Computed values

* Si(CH3)(OH)2–OSiH3 + HF (aqueous Si–O cleavage, low-k organosilicate cluster model), 1 further explicit water, etchant at 1 mol/L, associative path: DLPNO-CCSD(T)/CBS//B3LYP-D4 plus ωB97M-V/SMD solvation (remark: this method missed its lab check) free energy of the pre-reaction complex with respect to the isolated reactants at 25 °C 23.7 kJ/mol, G_rel of the 1st TS (Si–F formation with 2-fold H transfer, 25 °C, separated reactants as reference) 94.9 kJ/mol, Gibbs free energy of the intermediate (adduct) relative to the separated reactants at 25 °C 61.3 kJ/mol, Gibbs free energy of TS2 (Si–O bond cleavage with 2 H transfers) relative to the separated reactants at 25 °C 86.9 kJ/mol, G(product complex) − G(separated reactants) at 25 °C 5.0 kJ/mol
* (001)-oriented polar orthorhombic Hf0.5Zr0.5O2 (space group Pca2_1) between short-circuited oxygen-terminated RuO2(100) electrodes, 8 cation planes thick, ordered alloy, rutile RuO2 strained to fit the film, abrupt single-domain model, polarization counted from cubic fluorite, with 1/2 O removed and 1/2 F added for each outermost cation at its top interface: r2SCAN+rVV10 (remark: not checked against measurements; an electrode reconstructed) top electrode (TE) bias at which neither polarisation direction is energetically favoured (first-order approximation) -0.46 V
* InAlP2 (P-4m2) with a substitutional Si concentration of 6.8×10²⁰/cm³ (6.25% of Al lattice sites), ordered alloy, periodic array of neutral dopants, at the undoped r2SCAN lattice, no spin-orbit coupling: TASK on r2SCAN geometries (remark: the same calculation in HSE06 missed its lab check; the sampled k-points may miss some valleys) optical mass m_opt with the donors replaced by host atoms and jellium at the same free-electron count 0.472 m0, unscreened free-carrier plasma energy of the undoped crystal with as many electrons and a uniform neutralising background 1.41 eV
* intermediate in the aqueous cleavage of the Si-Si bond of SiH(OH)-Si on an edge of a ten-atom cage cut from silicon and capped with H, as on a (100) face (a cluster model of silicon) by HF with H3O⁺, 3 further explicit waters, etchant at 1 mol/L, its parts already together, associative path; at this point: adduct: ωB97M-V/SMD//B3LYP-D4 Si-Si Wiberg bond order (bond to the leaving group) 0.79, q_IAO(central Si) 0.92 e, intrinsic atomic orbital (IAO) charge of the departing silicon -0.13 e, Wiberg bond order (WBO) of the new silicon–fluorine bond 0.32
* Si0.5Ge0.5(100)(2×1) with two H per dimer (one on each atom), etch step H(g) → H (on the site's neighbour Ge), with the surface's Ge-Ge parted (the first reaction of H• near the Ge-Ge back bond of (*Ge)(*Si)(*SiH)GeH), near the site: one Ge that starts bonded to Si at 2.38, Ge at 2.44, Ge at 2.44 and Ge at 2.46 Å, 1.22 nm² cell: r2SCAN+rVV10 (remark: one random arrangement of the alloy) out-of-plane dipole change per cell with the reaction products still adsorbed (relative to the surface before reaction, positive outwards) -0.06 e Å
* gas-phase dissociation YCl2(OtBu)⁻ → YCl(OtBu)⁻ + Cl: ωB97M-V//ωB97X-D3(BJ) (remark: not checked against measurements) fragmentation energy at 0 K 5.22 eV
* rearranged amorphous SiO2 with free OH groups after adsorption of 5.5 HCl/nm², 1.45 nm² cell: r2SCAN+rVV10 (remark: a rebuilt layer, which a real surface needn't reach; one patch of a glass that a learned potential made) average Bader charge on surface O atoms with 1 added H, after surface modification -1.48 e, initial mean bond distance to back-bonded Si neighbours, intact bonds, for surface O that takes up 1 added H 1.631 Å, avg. O-Si back bond length, modified surface, intact bonds, surface O with 1 added H 1.625 Å
* GaAs, complex formed by a selenium-on-arsenic substitution and a missing arsenic atom, net spin 1 μB at charge +1 and 0 μB at charge 0: r2SCAN (remark: one charge is never the lowest (negative U); one vibration describes it poorly; from an extrapolated curve; such barriers missed their lab check, and real ones can be far lower) activation barrier for capture of a hole at charge 0, Marcus model 0.02 eV
* Ta in Im-3m, boron in an interstitial position, under 1 bar each of B2H6 and H2, if no compound forms: r2SCAN (remark: this method missed its lab check on heats of solution; beyond the dilute limit, so only a formal value) log₁₀ ceq (dissolved B atoms per host atom, T = 100 °C) 7.4, log₁₀ ceq (dissolved B atoms per host atom, T = 400 °C) 6.6, log₁₀ ceq (dissolved B atoms per host atom, T = 800 °C) 6.3
* monoclinic ZrO2 in P2_1/c, arsenic-on-oxygen substitution, on the O site with 4 Zr neighbours at a mean 2.21 Å, net spin 0 μB at charge +5 and 1 μB at charge +4, in a metastable form at charge +5: DD-r2SCAN (remark: it has rearranged away from the named sites; one charge is never the lowest (negative U); an unsure charge correction; the host also self-traps holes; such values missed their lab check) vertical emission energy for radiative capture of a hole by the defect in charge state +4 0.38 eV, vertical photoionization energy for hole emission from charge state +5 4.89 eV
* hydroxylated α-Al2O3(0001), with 15.3 bridging OH per nm², band of the bend of OH bonded to two Al (mixed with the antisymmetric Mo-F stretch of F bonded to Mo; the 7th highest in wavenumber of 7 such; one mode per cell) at the reacting site before the step O-H* + (O)2MoF4* → (O)3MoF3* + HF (earlier: MoF6 binds at O-H and loses F as HF, then the grafted group loses F as HF to another O-H), 1.4 nm² cell: r2SCAN+rVV10 (remark: such values missed their lab check in r2SCAN+rVV10; less sure, as it couples to atoms that were held) ω_harm 615 cm-1
* H/Mo(110) at a coverage of 1.2 atoms/nm², recoil ejection of MoH from the surface, kick along the outward normal to the group MoH as a whole with ligands that it shared with its neighbours, which has 10 Mo-Mo and 2 H-Mo bonds to the surface and whose Mo lies 1.11 Å below the highest atom, 0.84 nm² cell at 0 K, one trajectory after a recoil of 7.852 eV, the departing fragment being the kicked atoms with any ligands that hung on them, less any that have broken away: r2SCAN molecular dynamics kinetic energy of the departing fragment along the surface normal at t = 143.29 fs 0.86 eV, kinetic energy of the departing fragment along the surface normal at t = 186.95 fs 0.49 eV, kinetic energy of the departing fragment along the surface normal at t = 236.82 fs 0.36 eV
* gas-phase dissociative electron capture by Co(OAc)3 to give OAc and the rearranged Co(OAc)2⁻ anion: r2SCAN-D4//ωB97X-D3(BJ) (remark: not checked against measurements) thermochemical threshold Eth(0 K) 1.53 eV
* shorted FeCAP made of (111)-oriented Pca21 ZrO2 and Ru(0001) electrodes, 6 cation planes thick, hcp Ru strained to fit the film, abrupt single-domain model, polarization counted from cubic fluorite, with 1/2 F added for each outermost cation at its top interface: LDA on r2SCAN+rVV10 geometries (remark: not checked against measurements) Eup − E_down per unit area -0.37 J m⁻²
* bixbyite In2O3 in Ia-3, complex formed by hydrogen in an interstitial position and the oxygen self-interstitial, net spin 1 μB at charge +2 and 0 μB at charge +1, in a metastable form at charge +2: HISS (remark: the pair isn't bound at some charges; such values missed their lab check) ħΩ (charge +2, +2/+1 configuration coordinate) 34 meV, Franck–Condon energy EFC in final charge state +1, from the ground-state geometry of initial charge state +2 1.76 eV, dimensionless Huang–Rhys coupling constant S for the defect relaxing in charge state +1 from its charge +2 geometry 39, ħΩ (charge +1, +2/+1 configuration coordinate) 43 meV, photoluminescence linewidth at 0 K for recombination of a conduction-band electron with the defect in charge state +2 0.56 eV
* a-InGaO (In:Ga = 3:1), O atom (neighbours In at 2.05 Å (which has 4 O), In at 2.14 Å (6 O), In at 2.22 Å (6 O), In at 2.51 Å (6 O)), defect-free, quenched sample 7, 1 eV broadening, energy scale calibrated to ZnO's measured peak: r2SCAN with half a core hole (remark: such values missed their lab check; a learned potential made the glass) X-ray absorption onset E_onset at the O K edge (0.25 Mb criterion) 531.39 eV, O K-edge absorption centroid position in the 528–548 eV window 537.99 eV, O K-edge XAS peak position (1st of 3 peaks) 533.9 eV, photon energy of O K-edge absorption peak 2 of 3 537.1 eV, position of the 3rd of 3 oxygen K-edge X-ray absorption peaks 540.8 eV
* near-interface O vacancy with 2 N substituted for 2 O beside it, for amorphous SiO2 on amorphous InGaZnO4, 3.3 Å into the amorphous InGaZnO4 from interface 1: HSE06 (remark: one site in one model; one charge is only metastable; the glass itself may hold the carrier; includes a wider rearrangement of the stack; this method missed its lab check) (+3/+2) charge transition level above the VBM of amorphous InGaZnO4 2.93 eV
* O vacancy near the polar 4H-SiC/SiO2 interfaces (model 3), 2.3 Å into the amorphous SiO2 from interface 2, the C face, (000-1), of 4H-SiC against SiO2, at a site bonded to 2 Si: HSE06 (remark: one site in one model) net magnetic moment (spin only) in charge state 0 0.00 μB, nearest Si–Si spacing across the vacancy for q = 0 2.43 Å
* In-Ga-Zn oxide (amorphous, 5:1:6 metal atomic ratio), O atom (neighbours Zn at 2.03 Å (which has 4 O), In at 2.10 Å (5 O), In at 2.11 Å (6 O), In at 2.17 Å (6 O); 3.94 Å from the defect) at an O vacancy with one H 2.7 Å away (charge -1; as H on metal; the missing O was bonded to 1 In and 3 Zn; the metals nearest to the vacant site are Zn at 1.6 Å, Zn at 1.8 Å, In at 2.0 Å, Zn at 2.2 Å and Zn at 3.1 Å): LAK ΔSCF on r2SCAN geometries (remark: not checked against measurements; a learned potential made the glass; it may ionize in a larger cell; metals trap two of the electrons, and in HSE06 such forms are almost never as stable as charge +1; without the cell's charged background, about 0.2 eV higher per unit of positive charge) O 1s XPS binding energy shift vs. the mean over O atoms in the defect-free film -0.13 eV
* Al7BN8 in Cm, Bi on Al's site, an ordered alloy, on the 4b site with 4 N neighbours at a mean 1.88 Å: G0W0@r2SCAN + r2SCAN relaxation energies (remark: spin-orbit coupling matters here, and is left out; the host's gap may be too narrow; not converged with the cell's size; not checked against measurements) charge-state transition level (2+/+) referenced to the VBM 1.89 eV, charge-state transition level (+/0) referenced to the VBM 2.29 eV
* a-InGaO (In:Ga = 1:5), O atom (neighbours Ga at 1.96 Å (which has 4 O), Ga at 1.97 Å (4 O), In at 2.18 Å (5 O), In at 2.38 Å (6 O); 2.25 Å from the defect) at an O vacancy (charge +2; the missing O was bonded to 1 In and 2 Ga; nearest metals Ga at 2.1 Å, In at 2.3 Å, Ga at 3.1 Å, Ga at 3.5 Å and In at 3.6 Å): r2SCAN with a full core hole (remark: such values missed their lab check; a learned potential made the glass) defect-induced shift of the same atom's O K-edge onset 0.40 eV, change in oxygen K-edge X-ray absorption centroid energy from that of the same atom without the defect 0.02 eV
* Hf(NH)Cl2* → HfNCl2* + H* on Hf/N-terminated HfN(100): r2SCAN+rVV10//rev-vdW-DF2 (remark: this method puts whole depositions too far uphill) reaction energy at infinite separation of the adsorbed species -0.06 eV
* one additional N atom incorporated in an amorphous TaC matrix, mean over cells, most stable site half filled in equilibrium with ideal N2 gas: RPBE on rescaled r2SCAN geometries (remark: not checked against measurements; the glass itself settled at a site, which makes this unsure; a cell of the glass isn't fully settled; a most stable site has a host atom moved to another place, and a lower one may have been missed; a site's energy may be too low, if the glass itself settled; a learned potential made the glass) log10 of the gas pressure in bar at 25 °C -35.9, log10 of the gas pressure in bar at 100 °C -26.9, log10 of the gas pressure in bar at 400 °C -11.0
* bare InP(110), surface In atom (bonded to 3 P, and to N of the adsorbate; 0.3 Å below the adsorbate-free surface's top heavy atom) beside intact adsorbed HfCp(NMe2)3, coverage 0.68 per nm²: r2SCAN on r2SCAN+rVV10 geometries In Bader charge (ground state) 1.01 e, final-state partial charge on In from Bader analysis, including the charge of the core hole 1.18 e